Simulation summary

## SiHCl3* → SiHCl2* + Cl* on Mo-precovered, Si-terminated tetragonal MoSi2(112) (19.4 Mo/nm²), surface cell area 1.24 nm²
RPBE//rev-vdW-DF2 results
remark: the surface itself rearranges; the layer rearranges into a lower form than its reference; a pose with a barely broken bond is lower; an adsorbed state may be short-lived; no saddle was found on the path; further bonds break past the saddle
energy of the highest point on the proposed reaction path with respect to the isolated adsorbed products: 3.74 eV

## bond cleavage in WO2* forming WO* + O* on Si-terminated tetragonal WSi2(112) after preadsorption of 12.1 O atoms nm⁻², surface cell area 1.24 nm²
RPBE//rev-vdW-DF2 results
remark: the surface itself rearranges; the layer rearranges into a higher form than its reference, and a lower one may exist; may include a further rebuilding of the surface; no saddle, and the path may rise further
energy of the highest point on the proposed reaction path with respect to the isolated adsorbed products: 0.64 eV

## the reaction O3* → O2* + O* on Ru(10-15) precovered with 0.6 cymene per nm², 1.69 nm² cell, cymene: p-cymene
r²SCAN+rVV10//rev-vdW-DF2 results
remark: the same calculation in rev-vdW-DF2 missed its lab check on clean surfaces' barriers; an adsorbed state may be short-lived; it may split as it lands; the search may have missed a lower arrangement of the layer; no saddle, as the path falls straight to the products; a reactant or product has no intact minimum
energy of the highest point on the proposed reaction path with respect to the isolated adsorbed products: 3.82 eV

## the reaction Al(CH3)3* → Al(CH3)2* + CH3* on Al/Ir-terminated IrAl(110) precovered with 2.9 CH2CHCH2 per nm², 1.02 nm² cell
r²SCAN+rVV10//rev-vdW-DF2 results
remark: the same calculation in rev-vdW-DF2 missed its lab check on clean surfaces' barriers; no saddle, as the path falls straight to the products
energy of the highest point on the proposed reaction path with respect to the isolated adsorbed products: 0.66 eV
barrier along the proposed path, relative to the gas-phase reactant: -1.71 eV

## Si2H6* → SiH3SiH2* + H* step on Ni/Si-terminated NiSi(111) carrying 1.3 preadsorbed N,N'-diisopropylacetamidinate (iPr-amd) ligands per nm², 1.54 nm² cell, iPr-amd: N,N'-diisopropylacetamidinate
r²SCAN+rVV10//rev-vdW-DF2 results
remark: the same calculation in rev-vdW-DF2 missed its lab check on clean surfaces' barriers; the layer rearranges into a higher form than its reference, and a lower one may exist; the barrier may be far too high, as the top wasn't joined to the reactant; no saddle, as the path falls straight to the products
energy of the highest point on the proposed reaction path with respect to the isolated adsorbed products: 1.66 eV

## elementary step BH3* → BH2* + H* on B-covered Ir(211) with 3.7 preadsorbed B atoms per nm², surface cell area 1.09 nm²
r²SCAN+rVV10//rev-vdW-DF2 results
remark: the same calculation in rev-vdW-DF2 missed its lab check on clean surfaces' barriers; an adsorbed state may be short-lived; no saddle was found on the path; the top lies below the separated reactants or products
energy of the highest point on the proposed reaction path with respect to the isolated adsorbed products: -0.20 eV

## Co(CO)2* → Co(CO)* + CO* on AlCl-precovered (5.5 nm⁻²) Al/Co-terminated CoAl(110), surface cell area 0.91 nm²
RPBE//rev-vdW-DF2 results
remark: no saddle, as the path falls straight to the products
energy of the highest point on the proposed reaction path with respect to the isolated adsorbed products: 0.47 eV

## the reaction Si3H8* → SiH3SiH2SiH2* + H* on Si-terminated NbSi2(10-12) precovered with 16.9 Nb per nm², 1.53 nm² cell
r²SCAN+rVV10//rev-vdW-DF2 results
remark: the same calculation in rev-vdW-DF2 missed its lab check on clean surfaces' barriers; the surface itself rearranges; the layer rearranges into a lower form than its reference; an adsorbed state may be short-lived; the layer is metastable; no saddle, as the path falls straight to the products; a reactant or product has no intact minimum; further bonds break past the saddle
energy of the highest point on the proposed reaction path with respect to the isolated adsorbed products: 2.77 eV

## elementary step SiH2Cl2* → SiH2Cl* + Cl* on TaSi2(10-12) (Si termination) with CH3 pre-adsorbed at 7.9 per nm², surface cell area 1.53 nm²
RPBE//rev-vdW-DF2 results
remark: the surface itself rearranges; the layer has a lower arrangement that the search missed; the layer rearranges into a higher form than its reference, and a lower one may exist; the barrier may be far too high, as the top wasn't joined to the reactant; no saddle, as the path falls straight to the products; further bonds break past the saddle
energy of the highest point on the proposed reaction path with respect to the isolated adsorbed products: 3.00 eV